Computed values

Calculations on a neutral silver antisite on the aluminum site (Ag_Al) in chalcopyrite AgAlS2 (I-42d) (32-atom supercell) with GGA-PBEsol yield a net spin magnetisation per cell of 0.008 μB and a largest atomic spin magnetic moment of 0.001 μB.
With WC, we obtain for the (010) surface of WVO4 (Cmmm) (13.7 Å film) an average DOS within approximately ±0.2 eV of the Fermi level of 0.487 states/eV per atom, a spin polarization near the Fermi level of 47.11 % and a largest atomic spin magnetic moment of 1.724 μB.